Calculated properties

ωB97X-D3(BJ) run on gaseous Ti(GeH2Br)Br3 finished: dipole moment = 3.14 D
r²SCAN+rVV10 run on α-cristobalite SiO2(101) with 4.9 single silanols per nm², band of the O-H stretch of OH bonded to B (one mode per cell) at the reacting site after the step B-O-H* + Hf(NMe2)4 → B-O-Hf(NMe2)3* + HNMe2 (earlier: BCl3 binds at O-H and loses Cl as HCl, then H2O replaces the grafted group's Cl with OH, releasing HCl (twice)), 1.6 nm² cell (remark: such values missed their lab check in r2SCAN+rVV10; the product may have lower forms) finished: harmonic wavenumber = 3807 cm-1, anharmonic wavenumber (Morse estimate) = 3622 cm-1, harmonic wavenumber with D in place of H = 2771 cm-1
r²SCAN+rVV10 run on pristine (001) facet of m-HfO2, F atom (in C5HF6O2; bonded to C; F-C 1.32 Å; one of 2 alike) of reacted hexafluoroacetylacetone (enol) (split into C5HF6O2 (on Hf and O) and H (on O)), coverage 0.95 × 10¹⁴ cm⁻² (remark: the surface is metastable, as it has a lower form; other products may be lower) finished: height above the adsorbate-free surface's top heavy atom = 2.3 Å
DD-PBE0 + transition-state theory with r²SCAN prefactors run on hydrogen interstitial (H_i) in a-In-Al-Zn-O with In:Al:Zn = 3:1:2, 154-atom supercell, sample 3 (remark: a learned potential made the glass; the activation energy is too high, to judge by measurements on In-Ga-Zn oxides) finished: log10 of the defect's diffusivity in cm²/s (charge +1, at 100 °C) = -20.4, log10 of the defect's diffusivity in cm²/s (charge +1, at 200 °C) = -16.3, log10 of the defect's diffusivity in cm²/s (charge +1, at 300 °C) = -13.6, log10 of the defect's diffusivity in cm²/s (charge +1, at 400 °C) = -11.6
r²SCAN with a full core hole run on amorphous In-Ga-Zn-O (In:Ga:Zn = 2:2:1), O atom (neighbours Ga at 1.85 Å (which has 4 O), Ga at 1.96 Å (5 O), In at 2.09 Å (6 O)), non-defective cell, melt-quench realization 6, spectrum broadened by 1 eV, photon energies calibrated using the experimental ZnO peak (remark: such values missed their lab check; a learned potential made the glass) finished: onset of the O K-edge absorption (where the cross-section reaches 0.25 Mb) = 532.41 eV, centroid of the O K-edge absorption (over 528 to 548 eV) = 538.83 eV, peak energy of the O K-edge absorption (1st of 4 peaks) = 534.0 eV, peak energy of the O K-edge absorption (2nd of 4 peaks) = 538.5 eV, peak energy of the O K-edge absorption (3rd of 4 peaks) = 540.6 eV, peak energy of the O K-edge absorption (4th of 4 peaks) = 544.3 eV
r²SCAN run on H_i in a-In-Sc-O (In:Sc = 5:1), total charge -1, r(H–In)₁ = 1.88 Å, r(H–In)₂ = 1.97 Å, r(H···O) = 2.56 Å to the nearest O (remark: a learned potential made the glass; this method's wavenumbers just missed their lab check) finished: highest harmonic wavenumber of H = 1513 cm-1, Bader charge of H = -0.47 e
LC-ωPBE-D3(BJ)/SMD//B3LYP-D4 with no outer waters run on aqueous-phase ligand substitution step [WO4]²⁻ + C2H5NO2 ⇄ [WO3(C2H3NO2)]²⁻ + H2O, ligand, in any protonation state: acetohydroxamate (remark: not checked against measurements, and ωB97M-V/SMD's mean absolute error on binding constants is 9.3 log units) finished: log10 of the equilibrium constant at 25 °C = 0.7
r²SCAN run on AlP (space group F-43m), in shear on (111) along [1-10], other stresses relaxed finished: shear modulus (at small strain) = 42 GPa
harmonic transition-state theory on optB88-vdW//rev-vdW-DF2 run on CH3C(CH2)N* → CH3CN* + CH2* on Si/CoSi2(111) (Si-terminated substrate, 16.1 added Si/nm²), surface cell area 1.12 nm² (remark: the same calculation in rev-vdW-DF2 missed its lab check on clean surfaces' barriers) finished: log10 of the forward rate constant in s⁻¹ (200 °C) = -6.0, log10 of the forward rate constant in s⁻¹ (300 °C) = -2.6, log10 of the forward rate constant in s⁻¹ (400 °C) = -0.2, log10 of the backward rate constant in s⁻¹ (300 °C, per site at unit coverages) = 8.9
RPBE//rev-vdW-DF2 run on reaction Ir(CH2CHCHCH2)(Cp)* → Ir(cyclo[CCHCHCHCH])(CH2CHCHCH2)* + H* on Ir(211) precovered with 7.7 CO per nm², surface cell area 1.82 nm² (remark: the reactant is unbound in this method, so this means little) finished: activation barrier from the adsorbed reactant = 1.30 eV
r²SCAN+rVV10 run on dicobalt hexacarbonyl tert-butylacetylene adsorbed on hydroxylated β-Ga2O3(010), with 5.8 terminal OH and 5.8 bridging OH per nm², adsorbed as the whole molecule, 0.73 per square nanometre finished: deformation energy of the surface = 0.08 eV, deformation energy of the adsorbate = 0.04 eV, interaction energy of the deformed adsorbate and surface = -1.12 eV, nonlocal dispersion term of the adsorption energy = -0.66 eV
GGA-PBEsol run on amorphous InGaZnO4 slab bearing 6.9 OH per square nanometer of surface, band of the Ga-O stretch of OH bonded to Ga (the higher in wavenumber of 2 such; one mode per cell) at the reacting site before the step O-H* + SiMe3(NMe2) → O-SiMe3* + HNMe2, cell area 1.2 nm² (remark: not checked against measurements; one small patch, and a learned potential made the glass; rough, from few k-points) finished: infrared intensity (per cell, summed over both in-plane directions) = 79 km/mol
rev-vdW-DF2 run on supported In_4 cluster on bare InP(110), not reacted with the substrate (remark: the same calculation in r2SCAN+rVV10 missed its lab check; the heaped form may be barely stable, or a saddle; the flat form isn't level) finished: energy of the heaped or upright form less the flat-lying form = 0.89 eV
harmonic transition-state theory on rev-vdW-DF2 run on N2H4* dissociation to NH2NH* + H* on CH2CHCH2/Mo(321) with 2.7 CH2CHCH2 species/nm², surface cell area 1.11 nm² (remark: this method missed its lab check on clean surfaces' barriers; any barrier to entering the layer is left out) finished: log10 of the reaction probability per collision from the gas (300 °C, if the layer doesn't block it) = 0.0
HISS run on O vacancy in the vicinity of the a-HfO2/a-La2O3 interface, 1.3 Å into the amorphous HfO2 from interface 1, total charge +1, reaction: H in the O vacancy → the vacancy + H on a nearby anion (remark: one path at one site in one model; not checked against measurements) finished: forward barrier = 2.76 eV
optB88-vdW//rev-vdW-DF2 run on the reaction HCOOH* → CHOH* + O* on Rh(211) precovered with 1.7 acac per nm², 1.78 nm² cell, acac: acetylacetonate (remark: the same calculation in rev-vdW-DF2 missed its lab check on clean surfaces' barriers; any barrier to entering the layer is left out) finished: energy of the transition state relative to the gas-phase reactant = -0.02 eV
BEEF-vdW on rescaled rev-vdW-DF2 geometries run on outward diffusion of O at the Ru/Si-terminated CsCl-type RuSi(110) surface, the most weakly bound atom of an adsorbed layer of 9.6 O atoms/nm² (7 per cell), with the others left on the surface, from its most stable site 2.15 to 4.3 Å deep to that up to 2.15 Å deep (remark: not checked against measurements; the layer reconstructs the surface, and other reconstructions may be lower; a whole plane shifted sideways, so it may depend on the slab's size; the saddle leads to a state with another adatom moved; not the effective barrier, as the route passes a lower minimum that would trap the atom) finished: energy of the saddle point relative to the starting site (without zero-point energy) = 0.56 eV
r²SCAN+rVV10 run on (0001) surface of β-Si3N4 bearing 6.0 NH2 and 6.0 NH per square nanometer, band of the antisymmetric C-H stretch of CH3 bonded to C (4 modes per cell) at the reacting site after the step Ru(dmbd)(CO)3 → Ru(dmbd)(CO)2* + CO (dmbd = 2,3-dimethylbutadiene), cell area 1.5 nm² (remark: such values missed their lab check in r2SCAN+rVV10; the product may have lower forms) finished: harmonic wavenumber of the band's lowest mode = 3069 cm-1, harmonic wavenumber of the band's highest mode = 3115 cm-1
LAK on r²SCAN geometries run on amorphous In-Ga-Zn-O (In:Ga:Zn = 3:2:1), O atom (bonded to 2 In, 1 Ga and 1 Zn; 2.65 Å from the defect) at interstitial H (charge -1; as H on metal; nearest metals In at 1.9 Å, In at 2.2 Å, In at 2.7 Å, In at 2.8 Å and Ga at 2.9 Å) (remark: such values missed their lab check; a learned potential made the glass; usually not the lowest form at this charge; the sign means little, as η is near 1) finished: quadrupole coupling C_Q of ¹⁷O = 1.41 MHz
r²SCAN run on amorphous Ga-Zn oxide (Ga:Zn = 2:1), Zn atom (neighbours O at 1.87, 1.91, 2.03 and 2.05 Å; nearest metal Zn at 2.72 Å; 6.49 Å from the defect) at an O vacancy holding one H (charge 0; as H on metal; the missing O was bonded to 2 Ga and 1 Zn; nearest metals Ga at 1.8 Å, Ga at 1.9 Å, Zn at 3.3 Å, Ga at 3.3 Å and Ga at 3.3 Å) (remark: not checked against measurements; a learned potential made the glass; the structure isn't a minimum in HSE06; it may ionize in a larger cell; the isotropic part lacks core polarization; this form is never the stable one in HSE06) finished: isotropic ⁶⁷Zn hyperfine coupling = 16.2 MHz, principal ⁶⁷Zn hyperfine value (smallest in size) = 15.3 MHz, principal ⁶⁷Zn hyperfine value (middle in size) = 15.8 MHz, principal ⁶⁷Zn hyperfine value (largest in size) = 17.3 MHz
r²SCAN+rVV10 run on perovskite BaTiO3 with 2 K on the Ba site and 2 Ta on the Ti site in 8 formula units, Cm (No. 8), single SQS cell at zero stress, a ≤ b ≤ c in the pseudocubic setting (remark: this method missed its lab check; the cell is polar, so this may be a frozen ferroelectric's response) finished: soft-mode frequency along a = 162 cm-1, soft-mode frequency along b = 162 cm-1, soft-mode frequency along c = 98 cm-1, soft-mode share of the ionic permittivity along a = 0.12, soft-mode share of the ionic permittivity along b = 0.12, soft-mode share of the ionic permittivity along c = 0.13
r²SCAN + T-matrix and Boltzmann transport run on ZnTe (space group F-43m), Ga on Zn's site, charge +1, no free-carrier scattering, 1e20 defects/cm³, 300 K, relaxation-time approximation (remark: this method missed its lab check on dopants that give free carriers; the defect's scattering is probably a little low) finished: phonon frequency (below which 50% of the heat is carried) = 0.98 THz, phonon mean free path (below which 50% of the heat is carried) = 370 nm
r²SCAN on HSE06 geometries run on wurtzite AlN (space group P63mc), Ga on Al's site next to interstitial N, charge +2, spin 1/2, about C1 symmetry, nucleus: Al with 5 N at 1.85 to 2.27 Å, 1.94 Å from the atom with the most spin (remark: the isotropic part lacks core polarization) finished: isotropic ²⁷Al hyperfine coupling a = 4.95 MHz, axial ²⁷Al hyperfine coupling b (A∥ = a + 2b) = 3.33 MHz
HSE06 on r²SCAN geometries run on gallium antimonide (GaSb) (space group F-43m, #216), O substituting for Sb at the Ga core of a 30° Shockley partial, Burgers vector 1/6⟨112⟩, line along ⟨110⟩, glide plane (111), core structure: glide set, with its core atoms paired along the line, one defect per 17.3 Å of line (remark: not checked against measurements; includes the potential of a charged line, which depends on the cell; an electronic state is unsure) finished: transition level above the bulk valence band (+1/-1, at the core) = 0.59 eV